DFT results

Q: What does HSE06 give for CoP2O6 [P-31m] (on the lattice of CoAs2O6) (remark: without LO-TO splitting)?
A: The highest zone-center phonon frequency is 823 cm-1.